Simulation summary

gaseous MoCl5(OSiMe3)⁺, doublet, cation of: pentachloro(trimethylsiloxo)molybdenum by ωB97X-D3(BJ) (remark: the ion is at best metastable) → maximum Hirshfeld N_α − N_β on one Cl atom 0.55, Hirshfeld α−β population on the OSiMe3 ligand 0.00